DFT results

When BH2* → BH* + H* on Ir(211) is calculated with RPBE//rev-vdW-DF2, the reaction barrier measured from the adsorbed reactant is 0.04 eV.

We ran LAK on r²SCAN geometries on an In atom (bonded to 5 O and 1 H; to 5 O without the defect; 1.92 Å from the defect) at interstitial H (charge -1; as H on metal; nearest metals Ga at 1.6 Å, In at 1.9 Å, Ga at 2.7 Å, In at 2.9 Å and Ga at 3.0 Å) in amorphous In-Ga oxide (In:Ga = 1:1) (remark: such values missed their lab check, which had only other elements; a learned potential made the glass; usually not the lowest form at this charge) and found that its C_Q(¹¹⁵In) is -269 MHz.

We ran B2GP-PLYP-D3(BJ)//ωB97X-D3(BJ) on the gas-phase dissociation Al(NEtMe)3 → Al(NEtMe)2 + NEtMe (remark: not checked against measurements) and found that its BDE at 0 K is 3.93 eV.

When an additional O atom in a-TiN (in one cell, at the highest saddle of the easiest endless path, with nearby atoms Ti 1.90, Ti 1.95, Ti 1.97, Ti 2.13 Å away, without zero-point energy) is calculated with PBEsol on rescaled r²SCAN geometries (remark: not checked against measurements; a most stable site has a host atom moved to another place, and a lower one may have been missed; for H in metallic glasses such barriers are mostly above the measured ones; a learned potential made the glass), the Ea for diffusion is 3.39 eV.